First-principles data

| formula | case | theory | remark | result |
|---|---|---|---|---|
| amorphous InGaZnO4 quenched at 270 K/ps | O atom (of a hydroxyl; neighbours Zn at 2.05 Å (which has 4 O), Ga at 2.06 Å (5 O), In at 2.59 Å (6 O); H at 0.976 Å; 0.98 Å from the defect) at interstitial H (charge +1; as a hydroxyl; nearest metals Ga at 2.4 Å, Zn at 2.5 Å, Zn at 2.6 Å, In at 2.9 Å and Zn at 2.9 Å), 1 eV broadening, energy scale calibrated to ZnO's measured peak | LAK with a full core hole on r²SCAN geometries | not checked against measurements; a learned potential made the glass; includes a lasting rearrangement of the glass | oxygen K-edge photoabsorption cross section at peak 1 of 2 1.54 Mb; O K-edge absorption cross section at the 2nd of 2 peaks 0.50 Mb |
| amorphous Al2O3 surface with an OH density of 7.2 nm⁻² | etch step *Al + *OH + HBr(g) → *Al-Br + H2O(g) (HBr turning OH into H2O), 1.11 nm² cell | r²SCAN+rVV10 | not checked against measurements; a higher saddle may lie on the way; a lower path may exist; one patch of a glass that a learned potential made; other bonds change too; the saddle covers only a later part of the step; the surface is metastable, as it has a lower form | activation barrier from the start of the path 0.02 eV; energy of the TS referenced to the separated reactants -0.65 eV |